First-principles data

* vanadium diphosphide (space group C2/m), conduction-band electrons: HSE06+SOC Seebeck coefficient S at T = 600 K and doping concentration 1e+18 cm⁻³ -15 μV/K, Seebeck coefficient S at T = 600 K and doping concentration 1e+19 cm⁻³ -16 μV/K, Seebeck coefficient S at T = 600 K and doping concentration 1e+20 cm⁻³ -29 μV/K, Seebeck coefficient S at T = 600 K and doping concentration 1e+21 cm⁻³ -49 μV/K
* Ag2HgGeSeS3 (space group Cm), p-type transport: r2SCAN+SOC (remark: The undoped crystal's own electrons and holes change the coefficient by 10 μV/K or more up to 10¹⁹ per cm³ at 600 K and up to 10²⁰ at 900 K, and the second set's often at heavier doping and lower temperature too. Those values, of which some even have their sign reversed, hang on the gap, and on giving electrons and holes the same relaxation time. r2SCAN usually makes a gap too narrow. HSE06 gives these bands a gap of 1.04 eV) Seebeck coefficient S at T = 600 K and doping concentration 1e+18 cm⁻³ 11 μV/K, Seebeck coefficient S at T = 600 K and doping concentration 1e+19 cm⁻³ 493 μV/K, Seebeck coefficient S at T = 600 K and doping concentration 1e+20 cm⁻³ 322 μV/K, Seebeck coefficient S at T = 600 K and doping concentration 1e+21 cm⁻³ 139 μV/K
* alpha-quartz BeF2 (space group P3121), holes: HSE06+SOC (remark: The holes are so heavy that they may hop rather than move in bands, which the calculation assumes) Seebeck coefficient S at T = 600 K and doping concentration 1e+18 cm⁻³ 900 μV/K, Seebeck coefficient S at T = 600 K and doping concentration 1e+19 cm⁻³ 701 μV/K, Seebeck coefficient S at T = 600 K and doping concentration 1e+20 cm⁻³ 503 μV/K, Seebeck coefficient S at T = 600 K and doping concentration 1e+21 cm⁻³ 304 μV/K
* ErNiBC (space group P4/nmm), p-type transport: r2SCAN+SOC (remark: The undoped crystal's own electrons and holes change the coefficient by 10 μV/K or more up to 10²¹ per cm³ at 300 K, up to 10²¹ at 600 K and up to 10²¹ at 900 K, and the second set's often at heavier doping and lower temperature too. Those values, of which some even have their sign reversed, hang on the overlap, and on giving electrons and holes the same relaxation time. r2SCAN can close a real gap) Seebeck coefficient S at T = 600 K and doping concentration 1e+18 cm⁻³ -4 μV/K, Seebeck coefficient S at T = 600 K and doping concentration 1e+19 cm⁻³ -4 μV/K, Seebeck coefficient S at T = 600 K and doping concentration 1e+20 cm⁻³ -4 μV/K, Seebeck coefficient S at T = 600 K and doping concentration 1e+21 cm⁻³ -6 μV/K
* bismuth tin sulfide (Bi2Sn5S8) (space group P-3m1), p-type transport: r2SCAN+SOC (remark: The undoped crystal's own electrons and holes change the coefficient by 10 μV/K or more up to 10²⁰ per cm³ at 300 K, up to 10²⁰ at 600 K and up to 10²⁰ at 900 K, and the second set's often at heavier doping and lower temperature too. Those values hang on the overlap, and on giving electrons and holes the same relaxation time. r2SCAN can close a real gap. HSE06 gives these bands no gap) Seebeck coefficient S at T = 600 K and doping concentration 1e+18 cm⁻³ 37 μV/K, Seebeck coefficient S at T = 600 K and doping concentration 1e+19 cm⁻³ 38 μV/K, Seebeck coefficient S at T = 600 K and doping concentration 1e+20 cm⁻³ 47 μV/K, Seebeck coefficient S at T = 600 K and doping concentration 1e+21 cm⁻³ 40 μV/K
* Ga2SnTe (space group I-42d), holes: HSE06+SOC Seebeck coefficient S at T = 600 K and doping concentration 1e+18 cm⁻³ 512 μV/K, Seebeck coefficient S at T = 600 K and doping concentration 1e+19 cm⁻³ 321 μV/K, Seebeck coefficient S at T = 600 K and doping concentration 1e+20 cm⁻³ 151 μV/K, Seebeck coefficient S at T = 600 K and doping concentration 1e+21 cm⁻³ 63 μV/K
* orthorhombic magnesium germanium nitride (space group Pna2_1), p-type transport: r2SCAN+SOC Seebeck coefficient S at T = 600 K and doping concentration 1e+18 cm⁻³ 692 μV/K, Seebeck coefficient S at T = 600 K and doping concentration 1e+19 cm⁻³ 495 μV/K, Seebeck coefficient S at T = 600 K and doping concentration 1e+20 cm⁻³ 304 μV/K, Seebeck coefficient S at T = 600 K and doping concentration 1e+21 cm⁻³ 153 μV/K
* trigonal Se (space group P3121), electrons: r2SCAN+SOC (remark: The undoped crystal's own electrons and holes change the coefficient by 10 μV/K or more up to 10¹⁸ per cm³ at 900 K, and the second set's often at heavier doping and lower temperature too. Those values hang on the gap, and on giving electrons and holes the same relaxation time. r2SCAN usually makes a gap too narrow. HSE06 gives these bands a gap of 1.54 eV) Seebeck coefficient S at T = 600 K and doping concentration 1e+18 cm⁻³ -479 μV/K, Seebeck coefficient S at T = 600 K and doping concentration 1e+19 cm⁻³ -287 μV/K, Seebeck coefficient S at T = 600 K and doping concentration 1e+20 cm⁻³ -137 μV/K, Seebeck coefficient S at T = 600 K and doping concentration 1e+21 cm⁻³ -96 μV/K
* Ba2CaB6O12 (space group R-3), p-type transport: HSE06+SOC Seebeck coefficient S at T = 600 K and doping concentration 1e+18 cm⁻³ 763 μV/K, Seebeck coefficient S at T = 600 K and doping concentration 1e+19 cm⁻³ 564 μV/K, Seebeck coefficient S at T = 600 K and doping concentration 1e+20 cm⁻³ 365 μV/K, Seebeck coefficient S at T = 600 K and doping concentration 1e+21 cm⁻³ 162 μV/K
* Y2GeNbN5 (space group Cmc21), electrons: r2SCAN+SOC (remark: The undoped crystal's own electrons and holes change the coefficient by 10 μV/K or more up to 10¹⁸ per cm³ at 600 K and up to 10¹⁹ at 900 K, and the second set's often at heavier doping and lower temperature too. Those values hang on the gap, and on giving electrons and holes the same relaxation time. r2SCAN usually makes a gap too narrow. HSE06 gives these bands a gap of 1.09 eV) Seebeck coefficient S at T = 600 K and doping concentration 1e+18 cm⁻³ -504 μV/K, Seebeck coefficient S at T = 600 K and doping concentration 1e+19 cm⁻³ -329 μV/K, Seebeck coefficient S at T = 600 K and doping concentration 1e+20 cm⁻³ -153 μV/K, Seebeck coefficient S at T = 600 K and doping concentration 1e+21 cm⁻³ -39 μV/K
* lithium titanium phosphate (space group R-3c), conduction-band electrons: HSE06+SOC (remark: The electrons are so heavy that they may hop rather than move in bands, which the calculation assumes) Seebeck coefficient S at T = 600 K and doping concentration 1e+18 cm⁻³ -824 μV/K, Seebeck coefficient S at T = 600 K and doping concentration 1e+19 cm⁻³ -626 μV/K, Seebeck coefficient S at T = 600 K and doping concentration 1e+20 cm⁻³ -428 μV/K, Seebeck coefficient S at T = 600 K and doping concentration 1e+21 cm⁻³ -232 μV/K
* P2TeO6F2 (space group P-3), p-type transport: r2SCAN+SOC Seebeck coefficient S at T = 600 K and doping concentration 1e+18 cm⁻³ 740 μV/K, Seebeck coefficient S at T = 600 K and doping concentration 1e+19 cm⁻³ 542 μV/K, Seebeck coefficient S at T = 600 K and doping concentration 1e+20 cm⁻³ 345 μV/K, Seebeck coefficient S at T = 600 K and doping concentration 1e+21 cm⁻³ 159 μV/K